* ferroelectric orthorhombic HfO2(110)/cubic PbS(110): r2SCAN+rVV10 with HSE06 band edges band offset VBM(film) − VBM(substrate) -2.94 eV, band offset CBM(film) − CBM(substrate) 2.66 eV
* hexagonal Pt2B(10-10)/cubic ZnSe(110) interface, lattice match 2: r2SCAN+rVV10 shortest interatomic distance across the interface 2.06 angstrom, dipole potential step across the interface 0.508 eV
* MoSeTe on WSeTe: r2SCAN+rVV10 binding energy per unit area 17.4 meV Å⁻², interlayer separation 3.96 angstrom, interlayer dipole step 0.0446 eV
* BAs(110) contacted by MoSi2: r²SCAN interfacial energy per unit area (γ_int) 2.01 J m⁻²
* cubic BaTe(100)/cubic SrO(100): r2SCAN+rVV10 with HSE06 band edges band offset VBM(film) − VBM(substrate) 1.58 eV, band offset CBM(film) − CBM(substrate) -1.15 eV
* trigonal SrMg2As2(0001)/cubic LaAlO3(110): r2SCAN+rVV10 with HSE06 band edges band offset VBM(film) − VBM(substrate) 3.48 eV, band offset CBM(film) − CBM(substrate) 0.474 eV
* TiSi2-type RuAl2(001)/cubic InP(111)B interface: r2SCAN+rVV10 work of separation per unit area 2.14 J m⁻², shortest interatomic distance across the interface 2.39 angstrom, dipole potential step across the interface -0.892 eV
* Ba2TiS4 (Pnma): r2SCAN+rVV10 work of adhesion to Ag(111) (r2SCAN+rVV10) 0.65 J m⁻²